Calculated properties

r2SCAN meta-GGA run on ScPtAgZn (F-43m), (110) surface, 6.8 Å film finished: surface energy = 1.19 J/m2
HSE06+D3 run on BiTeSeCl4 (P-1) finished: energy of mixing from BiTe2Cl4 and BiSe2Cl4 in the P-1 structure = -22.49 meV/atom
GGA-PBEsol run on alpha-nickel molybdate, zirconium substitutional on molybdenum (site 2 of 2), 1 out of 4 finished: substitution energy = -1.45 eV
r²SCAN+rVV10 run on Cu2Ru3O8 (C2/m), (100) surface, 14.1 Å film finished: net moment = 0.15 μB/atom
r2SCAN meta-GGA run on Mg3Y3PdCuGa (P3) finished: lattice constant a = 7.469 Å, lattice constant c = 4.072 Å
HISS run on Pb4CdTe5 (C2/m), (100) surface, 11.6 Å film finished: computed smallest direct gap = 1.123 eV
DFT-LDA run on NiAg2Al5 (R3m, #160) finished: density of states within about 0.2 eV of the Fermi level = 0.428 states/eV per atom
HSE06 hybrid DFT run on Ti4InSiC2 (P-6m2, #187), (11-20) slab, film thickness 7.7 Å finished: work function = 3.30 eV
r2SCAN meta-GGA run on NaO3 (Imm2), (010) surface, 10.8 Å film finished: density of states within about 0.2 eV of the Fermi level = 0.346 states/eV per atom
r2SCAN meta-GGA run on SrLaAgSTe2 (Cmcm, #63), (010) slab, film thickness 14.4 Å finished: electron affinity = 2.41 eV
HSE03 run on CuCd2GaS4 (Cm, #8), (010) slab, film thickness 7.8 Å finished: electron affinity = 3.81 eV
HISS run on ZrCuGa (P-6m2, #187), (11-20) slab, film thickness 10.4 Å (remark: doubtful: it includes the strain energy of another functional's geometry) finished: surface energy = 2.08 J/m2